compound; case; theory; remark; E − E(AbC AbC) [meV per unit cell]; interlayer spacing d (between the facing atomic planes) [Å]
parallel bilayer of HfS2 with its upper layer shifted 7/12 of the cell's long diagonal from AbC CaB stacking; sites lettered from the bottom, anions in capitals, AbC AbC is at 1/3; r2SCAN+rVV10; not checked against measurements; 23.36; 3.180
parallel bilayer of PtS2 in AbC CaB stacking; stacking notation starts at the bottom, capitals mark anions; optB86b-vdW; "not checked against measurements; sensitive to the choice of valence shells"; 123.30; 3.618